Computed values

We ran r²SCAN on Zn2SiO4-V in Imma and found that its formation energy from the elements is -2.18 eV per atom. When Zn2SiO4 (willemite, R-3) is measured, the formation enthalpy is -1645 kJ/mol, or -2.4352 eV/atom (298 K).

When RbCuCl3 in C2/c is calculated with r2SCAN+U+rVV10, the formation energy from the elements is -1.39 eV per atom.

When Ca2NiZn2 in C2/m is calculated with r²SCAN, the formation energy from the elements is -0.24 eV per atom.

When Fe2RhCu in P4/mmm is calculated with r²SCAN, the formation energy from the elements is -0.04 eV per atom.

When NiRuRh6 in P4/mmm is calculated with r²SCAN, the formation energy from the elements is 0.02 eV per atom.

When V3Cr2Ga2 in C2/m is calculated with r²SCAN, the formation energy from the elements is -0.13 eV per atom.

When BaNiAtO6 in C2 is calculated with r2SCAN+U, the formation energy from the elements is -1.20 eV per atom.

We ran r²SCAN on NbNi12Ge3 in P4/mmm and found that its formation energy from the elements is -0.25 eV per atom.

When K2LiNiBr6 in R-3m is calculated with r2SCAN+U+rVV10, the formation energy from the elements is -1.26 eV per atom.

When HgPdF5 in C2/c is calculated with r²SCAN, the formation energy from the elements is -1.51 eV per atom.

When Mn2Co2Ni2InAl in P-4m2 is calculated with r²SCAN, the formation energy from the elements is -0.32 eV per atom.

We ran r2SCAN+rVV10 on Ba2MnSnTe5 in Cmc2_1 and found that its formation energy from the elements is -1.10 eV per atom.

When Ba2NiPaS5 in Cmc2_1 is calculated with r2SCAN+rVV10, the formation energy from the elements is -1.88 eV per atom.

When Ba2HfF8 in Cm is calculated with r²SCAN, the formation energy from the elements is -4.17 eV per atom.

We ran r²SCAN on Ca2Ga3Si in Cm and found that its formation energy from the elements is -0.49 eV per atom.

When PtZn2Al in Pmmn is calculated with r²SCAN, the formation energy from the elements is -0.52 eV per atom.

We ran r2SCAN+rVV10 on Ba6As2PO in P2_1/c and found that its formation energy from the elements is -1.49 eV per atom.

When Sc2Nb3Ge4 in Pnma is calculated with r²SCAN, the formation energy from the elements is -0.79 eV per atom.

When C10H20MoN2O2 in P-1 is calculated with r2SCAN+rVV10, the formation energy from the elements is -0.29 eV per atom.

We ran r²SCAN on CaAg4In6 in I-42m and found that its formation energy from the elements is -0.11 eV per atom.

When Pb2SBr2 in Cmcm is calculated with r2SCAN+rVV10, the formation energy from the elements is -0.88 eV per atom.

When Fe3Ni6Ga in P2_1/m is calculated with r²SCAN, the formation energy from the elements is -0.15 eV per atom.

When TlH2I in Pmmn is calculated with r2SCAN+rVV10, the formation energy from the elements is -0.34 eV per atom.

We ran r2SCAN+rVV10 on Ba4As2BrCl in P2/m and found that its formation energy from the elements is -1.96 eV per atom.

When C10H6O4N4 in Fmmm is calculated with r2SCAN+rVV10, the formation energy from the elements is -0.31 eV per atom.

We ran r²SCAN on Mg4SnBi in C2/m and found that its formation energy from the elements is -0.18 eV per atom.

When AgScNpSe4 in Imma is calculated with r2SCAN+rVV10, the formation energy from the elements is -1.41 eV per atom.

We ran r2SCAN+U on Zn3MnO4 in I-42m and found that its formation energy from the elements is -1.75 eV per atom.

We ran r²SCAN on Sm4Pd10In21 in C2/m and found that its formation energy from the elements is -0.63 eV per atom.

We ran r²SCAN on K3GaF6 in P2_1/c and found that its formation energy from the elements is -3.06 eV per atom.

When Au2In3Sn in R3m is calculated with r²SCAN, the formation energy from the elements is -0.25 eV per atom.

When La2MnNi3Ge4 in P-4m2 is calculated with r²SCAN, the formation energy from the elements is -0.69 eV per atom.